Calculated properties

1. SnGeS2Se2 [Pm], 2D sheet, 1 ML: r2SCAN+rVV10 (remark: doubtful) E_vac − E_CBM 5.46 eV